We ran PBEsol + Boltzmann transport on D513 Cu2Al3(11-20) with a flat, clean surface (primitive 2D unit cell of the surface) (remark: the same calculation in r2SCAN missed its lab check on pure metals) and found that its drift-momentum loss fraction 1 − p on electron scattering (specular = 0) is 0.270, its dρ/d(1/t) per surface in the thick-film limit, averaged over transport directions is 7.27 μΩ cm nm, its (ρ − ρ_bulk)·d per surface of a thick film, current parallel to [0001] is 9.82 μΩ cm nm, its (ρ − ρ_bulk)·d per surface of a thick film, current parallel to [1-100] is 4.66 μΩ cm nm, its unrelaxed 1 − p, with p the Fuchs specularity parameter (0 for specular reflection) is 0.251 and its surface-scattering contribution to the resistivity–thickness product per surface, thick-film limit, for fully diffuse scattering (p = 0) is 26.91 μΩ cm nm.
We ran r²SCAN + Boltzmann transport on fcc Cu(100) with 7.8 nm⁻² of H, randomly deposited and then annealed (mean over 2 configurations, 102 Å² surface unit cell) (remark: this method missed its lab check; the samples are probably one ordered structure) and found that its drift-momentum loss fraction 1 − p on electron scattering (specular = 0) is 0.730 and its thickness-normalized surface resistivity contribution, Δρ·t per surface, thick film is 8.33 μΩ cm nm.
We ran PBEsol + Boltzmann transport on ZrSi (CrB-type) (010) plane, Zr-terminated, no roughness or adsorbates (terminated with the top layer 0.67 Å above the next ((Si)) layer, (1×1) surface cell) (remark: the same calculation in r2SCAN missed its lab check on pure metals) and found that its drift-momentum loss fraction 1 − p on electron scattering (specular = 0) is 0.064, its dρ/d(1/t) per surface in the thick-film limit, averaged over transport directions is 2.28 μΩ cm nm, its (ρ − ρ_bulk)·d per surface of a thick film, current parallel to [001] is 3.07 μΩ cm nm, its (ρ − ρ_bulk)·d per surface of a thick film, current parallel to [100] is 1.50 μΩ cm nm, its unrelaxed 1 − p, with p the Fuchs specularity parameter (0 for specular reflection) is 0.073 and its surface-scattering contribution to the resistivity–thickness product per surface, thick-film limit, for fully diffuse scattering (p = 0) is 35.64 μΩ cm nm.
When fcc Ir(111) with a flat, clean surface (primitive surface cell) is calculated with LAK + Boltzmann transport (remark: the same calculation in r2SCAN missed its lab check), the drift-momentum loss fraction 1 − p on electron scattering (specular = 0) is 0.480, the thickness-normalized surface resistivity contribution, Δρ·t per surface, thick film is 2.84 μΩ cm nm, the unrelaxed 1 − p, with p the Fuchs specularity parameter (0 for specular reflection) is 0.480 and the surface-scattering contribution to the resistivity–thickness product per surface, thick-film limit, for fully diffuse scattering (p = 0) is 5.92 μΩ cm nm.
We ran r²SCAN + Boltzmann transport on IrAl(110) substrate with the CsCl-type structure and a thin melt-quenched Al2O3 coating (49×10¹⁴ atoms/cm² in the layer, 2-sample average, 101 Å² lateral cell) (remark: this method missed its lab check on pure metals; a learned potential made the layer; a wider cell would probably scatter more) and found that its drift-momentum loss fraction 1 − p on electron scattering (specular = 0) is 0.404, its dρ/d(1/t) per surface in the thick-film limit, averaged over transport directions is 17.56 μΩ cm nm, its (ρ − ρ_bulk)·d per surface of a thick film, current parallel to [001] is 11.73 μΩ cm nm and its (ρ − ρ_bulk)·d per surface of a thick film, current parallel to [1-10] is 23.20 μΩ cm nm.
We ran PBEsol+SOC + Boltzmann transport on Hf-terminated CuAl2-type Hf2Si(101) with a flat, clean surface (cut with its top layer 0.38 Å above the next (Si) layer, primitive surface cell) (remark: the same calculation in r2SCAN missed its lab check on pure metals) and found that its drift-momentum loss fraction 1 − p on electron scattering (specular = 0) is 0.632, its dρ/d(1/t) per surface in the thick-film limit, averaged over transport directions is 36.72 μΩ cm nm, its (ρ − ρ_bulk)·d per surface of a thick film, current parallel to [010] is 26.40 μΩ cm nm, its (ρ − ρ_bulk)·d per surface of a thick film, current parallel to [10-1] is 47.26 μΩ cm nm, its unrelaxed 1 − p, with p the Fuchs specularity parameter (0 for specular reflection) is 0.642 and its surface-scattering contribution to the resistivity–thickness product per surface, thick-film limit, for fully diffuse scattering (p = 0) is 58.05 μΩ cm nm.
When CsCl-type IrAl(110) with one adsorbed C atom per cell (101 Å² surface cell) is calculated with LAK + Boltzmann transport (remark: the same calculation in r2SCAN missed its lab check on pure metals; a wider cell would probably scatter more), the drift-momentum loss fraction 1 − p on electron scattering (specular = 0) is 0.328, the dρ/d(1/t) per surface in the thick-film limit, averaged over transport directions is 16.03 μΩ cm nm, the (ρ − ρ_bulk)·d per surface of a thick film, current parallel to [001] is 6.85 μΩ cm nm, the (ρ − ρ_bulk)·d per surface of a thick film, current parallel to [1-10] is 25.48 μΩ cm nm, the diffuse scattering cross-section per defect, σ_diff is 4.4 Å² and the defect contribution to resistivity times film thickness, relative to the clean surface and normalized to 1 defect/nm² is 2.16 μΩ cm nm.
When D513 Ni2Al3(11-20) with one adsorbed C atom per cell (surface area per cell: 135 Å²) is calculated with LAK + Boltzmann transport (remark: the same calculation in r2SCAN missed its lab check on pure metals), the drift-momentum loss fraction 1 − p on electron scattering (specular = 0) is 0.526, the dρ/d(1/t) per surface in the thick-film limit, averaged over transport directions is 16.63 μΩ cm nm, the (ρ − ρ_bulk)·d per surface of a thick film, current parallel to [0001] is 19.61 μΩ cm nm, the (ρ − ρ_bulk)·d per surface of a thick film, current parallel to [1-100] is 13.66 μΩ cm nm, the diffuse scattering cross-section per defect, σ_diff is 61.8 Å² and the defect contribution to resistivity times film thickness, relative to the clean surface and normalized to 1 defect/nm² is 19.52 μΩ cm nm.
We ran LAK + Boltzmann transport on Si-terminated fluorite NiSi2(111) roughened by 0.25 monolayer of its own atoms on random lattice sites (2 samples averaged, outermost atomic plane 0.78 Å from the next (Ni) plane at cleavage, simulation cell area 151 Å²) (remark: the same calculation in r2SCAN missed its lab check on pure metals) and found that its drift-momentum loss fraction 1 − p on electron scattering (specular = 0) is 0.701 and its thickness-normalized surface resistivity contribution, Δρ·t per surface, thick film is 21.97 μΩ cm nm.
We ran LAK + Boltzmann transport on bare, smooth C40-NbSi2 (10-11) facet ending in a silicon layer (terminated with the top layer 0.67 Å above the next ((Si)) layer, (1×1) surface cell) (remark: the same calculation in r2SCAN missed its lab check on pure metals) and found that its drift-momentum loss fraction 1 − p on electron scattering (specular = 0) is 0.570, its dρ/d(1/t) per surface in the thick-film limit, averaged over transport directions is 23.23 μΩ cm nm, its (ρ − ρ_bulk)·d per surface of a thick film, current parallel to [1-210] is 15.52 μΩ cm nm, its (ρ − ρ_bulk)·d per surface of a thick film, current parallel to [10-1-2] is 31.11 μΩ cm nm, its unrelaxed 1 − p, with p the Fuchs specularity parameter (0 for specular reflection) is 0.523 and its surface-scattering contribution to the resistivity–thickness product per surface, thick-film limit, for fully diffuse scattering (p = 0) is 40.72 μΩ cm nm.
When hcp Ru(0001) roughened by a compact island of about half a monolayer of its own atoms (101 Å² surface cell) is calculated with r²SCAN + Boltzmann transport (remark: this method missed its lab check), the drift-momentum loss fraction 1 − p on electron scattering (specular = 0) is 0.713 and the thickness-normalized surface resistivity contribution, Δρ·t per surface, thick film is 5.10 μΩ cm nm.
We ran r²SCAN + Boltzmann transport on fcc Ir(110) under a thin melt-quenched IrO2 layer (layer of 43 atoms per nm², mean of 2 samples, 125 Å² surface cell) (remark: this method missed its lab check; a learned potential made the layer) and found that its drift-momentum loss fraction 1 − p on electron scattering (specular = 0) is 0.844, its dρ/d(1/t) per surface in the thick-film limit, averaged over transport directions is 5.89 μΩ cm nm, its (ρ − ρ_bulk)·d per surface of a thick film, current parallel to [1-10] is 4.78 μΩ cm nm and its (ρ − ρ_bulk)·d per surface of a thick film, current parallel to [001] is 7.01 μΩ cm nm.
We ran r²SCAN + Boltzmann transport on Al-terminated L12 Al3Sc(100) with 8.2 O atoms per nm², deposited at random and annealed (mean over 2 configurations, 134 Å² surface unit cell) (remark: this method missed its lab check on pure metals) and found that its drift-momentum loss fraction 1 − p on electron scattering (specular = 0) is 0.750 and its thickness-normalized surface resistivity contribution, Δρ·t per surface, thick film is 20.11 μΩ cm nm.
When Al-terminated CsCl-type NiAl(100) with one adsorbed C atom per cell (131 Å² surface cell) is calculated with PBEsol + Boltzmann transport (remark: the same calculation in r2SCAN missed its lab check on pure metals), the drift-momentum loss fraction 1 − p on electron scattering (specular = 0) is 0.420, the thickness-normalized surface resistivity contribution, Δρ·t per surface, thick film is 4.82 μΩ cm nm, the diffuse scattering cross-section per defect, σ_diff is 52.1 Å² and the defect contribution to resistivity times film thickness, relative to the clean surface and normalized to 1 defect/nm² is 5.98 μΩ cm nm.
When Mo-terminated A15 Mo3Al(111) with a flat, clean surface (primitive surface cell) is calculated with r²SCAN + Boltzmann transport (remark: this method missed its lab check on pure metals), the drift-momentum loss fraction 1 − p on electron scattering (specular = 0) is 1.242, the thickness-normalized surface resistivity contribution, Δρ·t per surface, thick film is 28.81 μΩ cm nm, the unrelaxed 1 − p, with p the Fuchs specularity parameter (0 for specular reflection) is 1.226 and the surface-scattering contribution to the resistivity–thickness product per surface, thick-film limit, for fully diffuse scattering (p = 0) is 23.19 μΩ cm nm.
When P-3m1 Pt2Al3(01-12) with a flat, clean surface (primitive 2D unit cell of the surface) is calculated with PBEsol + Boltzmann transport (remark: the same calculation in r2SCAN missed its lab check on pure metals), the drift-momentum loss fraction 1 − p on electron scattering (specular = 0) is 0.507, the dρ/d(1/t) per surface in the thick-film limit, averaged over transport directions is 14.48 μΩ cm nm, the (ρ − ρ_bulk)·d per surface of a thick film, current parallel to [2-1-10] is 3.16 μΩ cm nm, the (ρ − ρ_bulk)·d per surface of a thick film, current parallel to [01-1-1] is 25.71 μΩ cm nm, the unrelaxed 1 − p, with p the Fuchs specularity parameter (0 for specular reflection) is 0.495 and the surface-scattering contribution to the resistivity–thickness product per surface, thick-film limit, for fully diffuse scattering (p = 0) is 28.58 μΩ cm nm.